Calculated properties

[HSE06] orthorhombic Zn5Te4S [Imm2]: theoretical band gap E_g = 2.0 eV
[HSE06] beta-Hg2MoO4 [P2_1/c]: theoretical band gap E_g = 2.7 eV
[GW (G0W0@r2SCAN)] reidite-type HfSiO4, start: r²SCAN: theoretical band gap E_g = 7.5 eV; vs expt.: HfSiO4 (amorphous): band gap 6.0 eV
[HSE06] Sr5LaAlHf3Ge2O18 [P21/m]: theoretical band gap E_g = 6.0 eV
[HSE06] triclinic Bi12RhTa2ReO28 [P1]: theoretical band gap E_g = 2.3 eV
[r2SCAN] LiHgZn3InS6 [C2]: theoretical band gap E_g = 2.0 eV
[an optimally tuned hybrid with spin-orbit coupling] tetragonal Mg2Cd3TeS4 [I-4m2]: theoretical band gap E_g = 2.3 eV
[HSE06] orthorhombic GeVO4 [Cmcm]: theoretical band gap E_g = 3.2 eV
[r2SCANh] rhombohedral IrIn8Ga24P31 [R3m]: theoretical band gap E_g = 1.9 eV
[HSE06] tetragonal VBO4 [I-4]: theoretical band gap E_g = 4.6 eV
[r2SCAN] triclinic Pt9Al [P-1]: theoretical band gap E_g = 0.0 eV
[HSE06] orthorhombic CsK3Si2As4 [Pmma]: theoretical band gap E_g = 1.3 eV
[HSE06] monoclinic TcSi22O44(SO4) [C2]: theoretical band gap E_g = 2.8 eV
[HSE06] CaFe2O4-type BaLa2O4: theoretical band gap E_g = 4.6 eV
[r2SCAN] tetragonal Li4Ag5CuCd4In8Ga2S24 [P-4]: theoretical band gap E_g = 0.3 eV
[PBEsol] B2 HfIr [Pm-3m]: theoretical band gap E_g = 0.0 eV
[HSE06] tetragonal GaAlSb2 [I-42d]: theoretical band gap E_g = 1.4 eV
[r2SCAN] CoPt8 [I4/mmm]: theoretical band gap E_g = 0.0 eV
[r2SCAN] orthorhombic NaLa2Pd3 [Cmcm]: theoretical band gap E_g = 0.0 eV
[r2SCAN+rVV10] VS [P1]: theoretical band gap E_g = 0.1 eV
[DD-r2SCANH with spin-orbit coupling] α-WO3 [P4/ncc]: theoretical band gap E_g = 2.7 eV; vs expt.: WO3 (P21/c): band gap 2.7 eV
[HSE06] K6TaNb5O18 [Pmm2]: theoretical band gap E_g = 3.0 eV
[HSEsol] hexagonal Ga2SeS [P6_3mc]: theoretical band gap E_g = 2.3 eV
[HSE06] monoclinic LiAgSiS3 [Cc]: theoretical band gap E_g = 3.5 eV
[HSEsol] rhombohedral TlSbO3 [R3m]: theoretical band gap E_g = 1.7 eV
[HSE06] orthorhombic BaCa6Bi2SiO6 [Cmcm]: theoretical band gap E_g = 1.7 eV
[HSE06] tetragonal LiBaAgGeS4 [P-42_1m]: theoretical band gap E_g = 2.7 eV
[HSE06] α-TbB3O6 (remark: 4f levels left out): theoretical band gap E_g = 7.5 eV
[HSE06] triclinic Rb4Co2W2N7 [P-1]: theoretical band gap E_g = 1.7 eV
[r2SCAN] orthorhombic YAuO3 [Pbcm]: theoretical band gap E_g = 2.5 eV
[HSE06] Ag2GeO3 [Cmc21]: theoretical band gap E_g = 1.5 eV; vs expt.: Ag2GeO3 (phase not stated): band gap 1.8 eV
[HSE06] orthorhombic Al2HfO5 [Cmcm]: theoretical band gap E_g = 6.8 eV